First-principles data

## La5Ni2Al in #69, Ni-site Fe (Fe_Ni), 1 in 8
HSE06 hybrid DFT results
remark: doubtful: a missing or small moment may come from starting with too little spin, or none
ΔE_sub: 2.4 eV

## Hf2Zr2VS10 in #156, S-site As (As_S) (site 2 of 10), 1 in 30
rVV10 results
ΔE_sub: 2.8 eV

## Pd9Al2Bi in #123, Bi-site Sn (Sn_Bi), 1 in 4
r2SCAN meta-GGA results
ΔE_sub: -1.2 eV

## AuTeH in #2, Te-site Bi (Bi_Te), 1 in 12
optPBE-vdW results
remark: doubtful: it includes the strain energy of another functional's geometry
ΔE_sub: 0.5 eV

## Pt5InBi in #123, Bi-site Sb (Sb_Bi), 1 in 4
r²SCAN+SOC results
ΔE_sub: -1.1 eV

## LaYAgZn in #99, Y-site Zr (Zr_Y), 1 in 8
PET-OMat-S (machine-learned potential) results
ΔE_sub: 0.8 eV

## HfFeCoGa in #216, Ga-site Ge (Ge_Ga), 1 in 8
DFT (PBEsol) results
ΔE_sub: 0.0 eV

## Y8CTe3S3 in #166, S-site Se (Se_S), 1 in 6
HSE06 hybrid DFT results
ΔE_sub: 0.5 eV

## Y3ScO6 in R-3, Ge substituting for Sc (site 1 of 2), 1 in 4
PET-OMat-S (machine-learned potential) results
ΔE_sub: 5.7 eV

## Pt4CuAl3 in C2/m, Sn substituting for Al (next to 4 Al and 8 Pt), 1 in 12
HSE06 hybrid DFT results
ΔE_sub: 2.5 eV

## AlB2-type HfB2 in #191, Hf-site Cr (Cr_Hf), 1 in 8
PET-OMat-S (machine-learned potential) results
ΔE_sub: 2.7 eV

## Cd2HgSSe2 in #156, Se-site As (As_Se) (next to 1 Cd and 3 Hg), 1 in 8
r2SCAN meta-GGA results
ΔE_sub: 1.4 eV